DFT results

Crystal & Space group & Method & Energy of formation [eV per atom] \\
\hline
orthorhombic Ca$_3$PbS$_4$ & Pmmm, no. 47 & r2SCAN+rVV10 & -2.02 \\